{"compound": "KLaIn2Cl6", "space_group": "#146", "system": "S-on-Cl substitution (site 2 of 2), 1 in 18", "method": "PBEsol", "net spin moment of the cell [μB]": 1, "largest spin moment on one atom [μB]": 0.242}
{"compound": "Hf2ZrS4Se2", "space_group": "#164", "system": "neutral interstitial Zr, 36-atom cell", "method": "LDA", "remark": "doubtful", "net spin moment of the cell [μB]": 0.000}
{"compound": "P2WO8", "space_group": "#12", "system": "Si-on-P substitution (site 2 of 2), 1 in 8", "method": "BEEF-vdW", "net spin moment of the cell [μB]": 1, "largest spin moment on one atom [μB]": 0.419}
{"compound": "Ge2SnF8", "space_group": "#12", "system": "S-on-F substitution (site 3 of 3), 1 in 24", "method": "rVV10", "remark": "doubtful: the cell isn't fully relaxed", "net spin moment of the cell [μB]": 1, "largest spin moment on one atom [μB]": 0.287}